Computed values

cubic FeHfIrZn [F-43m]
functional: r²SCAN
remark: doubtful: the run may have ended in a false, metastable or unconverged electronic or spin state
density of states within about 0.2 eV of the Fermi energy: 1.277 states/eV per atom
mean carrier speed at the Fermi energy: 2.264 10⁵ m/s
DOS spin polarization near E<sub>F</sub>: -64.36 %
largest on-site spin moment: 2.493 μB

tetragonal Cr<sub>3</sub>V<sub>2</sub> [I4/mmm]
functional: LDA
density of states within about 0.2 eV of the Fermi energy: 0.618 states/eV per atom